Simulation summary

We ran LDA on wurtzite BP (+2.4% biaxial strain in (112̄0), no Poisson relaxation) and found that its hole mass (harmonic mean over directions) is 0.364 m_e.

When antifluorite Li₂Se (P = 8 GPa) is calculated with PBEsol, the hole mass (harmonic mean over directions) is 0.512 m_e.

When rhombohedral ordered Cd₀.₅Mg₀.₅Te (space group R3m) is calculated with GLLB-SC, the hole mass (harmonic mean over directions) is 0.317 m_e.

We ran PBE on zinc-blende CdS and found that its hole mass (harmonic mean over directions) is 0.282 m_e, its shear modulus (Hill average) is 17.37 GPa, its Young's modulus (Hill average) is 47.03 GPa, its elastic constant C11 is 66.58 GPa and its elastic constant C12 is 47.09 GPa. As measured, CdS (P63mc) has a Young's modulus of 45 GPa. As measured, CdS (hexagonal, P63mc) has a shear modulus of 15 GPa (polycrystal, 293 K). As measured, CdS (wurtzite, P63mc) has a hole mass of 0.8 m_e.

We ran PBE+D3(BJ) on hexagonal CdSe (-3% biaxial strain in (0001), no Poisson relaxation) and found that its hole mass (harmonic mean over directions) is 0.189 m_e, its energy relative to the unstrained cell is 19.35 meV/atom and its mean in-plane stress, positive in tension is -3.805 GPa. When unstrained CdSe (P63mc) is measured, the hole mass is 0.6 m_e.

We ran GLLB-SC on MgAl₂O₄ spinel (space group Fd3̄m) and found that its hole mass (harmonic mean over directions) is 2.882 m_e.

When KLi3Br4 (space group Pm-3m) is calculated with PBE+D3, the hole mass (harmonic mean over directions) is 0.982 m_e, the shear modulus (Hill average) is 13.72 GPa, the Young's modulus (Hill average) is 34.46 GPa, the highest zone-centre vibration of the computed cell is 242.9 cm⁻¹, the Poisson's ratio (Hill average) is 0.256 and the longitudinal speed of sound in a polycrystal is 3.663 km/s.

When AlBP2 (space group P-4m2) (at 10 GPa) is calculated with PBEsol (remark: doubtful: the gap is so narrow that the bands may be inverted), the hole mass (harmonic mean over directions) is 0.311 m_e.

When half-Heusler TiPdGe is calculated with PBEsol, the hole mass (harmonic mean over directions) is 0.836 m_e, the shear modulus (Hill average) is 54.69 GPa, the Young's modulus (Hill average) is 146.2 GPa, the elastic constant C11 is 193.4 GPa and the elastic constant C12 is 127.6 GPa.

We ran GLLB-SC on trigonal AlBN₂ (space group P3m1) and found that its hole mass (harmonic mean over directions) is 0.831 m_e.

We ran PBE on trigonal LaYO₃ (space group P3m1) (P = 3 GPa) and found that its hole mass (harmonic mean over directions) is 1.107 m_e.

We ran revPBE on orthorhombic Si₂As₂O (space group Cmc2₁) and found that its hole mass (harmonic mean over directions) is 0.624 m_e.

We ran PBEsol on MgZnTe2 (space group P-4m2) (-0.5% biaxial strain in the (001) plane) and found that its hole mass (harmonic mean over directions) is 0.279 m_e, its energy relative to the unstrained cell is 0.254 meV/atom and its mean in-plane stress, positive in tension is -0.248 GPa.

We ran r2SCAN on rutile SnO₂ (space group P4₂/mnm) (-0.8% biaxial strain parallel to (001)) and found that its hole mass (harmonic mean over directions) is 1.394 m_e, its energy relative to the unstrained cell is 1.788 meV/atom and its mean in-plane stress, positive in tension is -2.711 GPa.

When rhombohedral KNbO₃ (P = 2 GPa) is calculated with WC (remark: doubtful), the hole mass (harmonic mean over directions) is 1.480 m_e.

We ran r2SCAN on elpasolite Cs₂NaYCl₆ (remark: doubtful) and found that its hole mass (harmonic mean over directions) is 1.819 m_e.